According to hybrid DFT (HSE06), In on P's site in zinc-blende InP (F-43m) (charge +2, spin 1, about C3v symmetry, nucleus: In with 3 P at 2.52 to 2.55 Å and 1 In at 2.85 Å, 2.85 Å from the atom with the most spin, mean of 3 alike) (remark: the ground state is unsure; the isotropic part lacks core polarization) has an isotropic ¹¹⁵In hyperfine coupling a of 59.6 MHz and an axial ¹¹⁵In hyperfine coupling b (A∥ = a + 2b) of 45.3 MHz.
At the PBEsol on HSE06 geometries level, Ir on In's site in bixbyite In2O3 (Ia-3) (charge +3, spin 3/2, on the In site with 6 O at a mean 2.18 Å, about S6 symmetry, nucleus: In with 6 O at 2.11 to 2.27 Å, 3.88 Å from the atom with the most spin, mean of 6 alike) (remark: the isotropic part lacks core polarization) shows an isotropic ¹¹⁵In hyperfine coupling a of -1.98 MHz and an axial ¹¹⁵In hyperfine coupling b (A∥ = a + 2b) of 0.66 MHz.
According to hybrid DFT (HSE06), a V<sub>O</sub> center in ZnGaInO<sub>4</sub> (P2/m) (Ga and Zn ordered in rows, charge +1, spin 1/2, on the O site with 3 In and 1 Zn at a mean 2.12 Å, about Cs symmetry, nucleus: In with 6 O at 2.15 to 2.21 Å, 5.81 Å from the atom with the most spin) (remark: this charge is never the stable one; the isotropic part lacks core polarization) has an isotropic ¹¹⁵In hyperfine coupling a of 46.4 MHz and an axial ¹¹⁵In hyperfine coupling b (A∥ = a + 2b) of 0.41 MHz.
At the DD-PBE0 on HSE06 geometries level, an In<sub>Ga</sub>-Ca<sub>Ga</sub> pair in wurtzite GaN (charge 0, spin 1/2, about C1 symmetry, nucleus: In with 4 N at 2.07 to 2.12 Å, part of the defect, 4.89 Å from the atom with the most spin) (remark: the isotropic part lacks core polarization) shows an isotropic ¹¹⁵In hyperfine coupling a of -2.21 MHz and an axial ¹¹⁵In hyperfine coupling b (A∥ = a + 2b) of 0.13 MHz.